Simulation summary

an O vacancy near the interface of amorphous HfO2 on monolayer WS2, 4.3 Å into the amorphous HfO2 from interface 2, at a site bonded to 4 Hf / HISS (remark: one site in one model; includes a wider rearrangement of the stack; not converged with the cell's size; a lower structure may be missing; the same calculation in HSE06 missed its lab check) / spacing of the (q/q−1) and (q+1/q) charge transition levels, U_eff = ε(q/q−1) − ε(q+1/q), at q = +1 -0.42 eV